r2SCAN meta-GGA predicts that an O atom (bonded to 3 In; 2.94 Å from the defect) at an O vacancy holding one H (charge +1; as H on metal; the missing O was bonded to 3 In and 1 Zn; nearest metals Zn at 1.8 Å, In at 2.1 Å, In at 2.4 Å, In at 2.5 Å and Ga at 3.6 Å) in InGaZnO4 in the amorphous state (remark: such values missed their lab check; a learned potential made the glass) has an electric quadrupole coupling constant C_Q of the O-17 nucleus of 5.10 MHz and an electric field gradient asymmetry parameter of 0.71.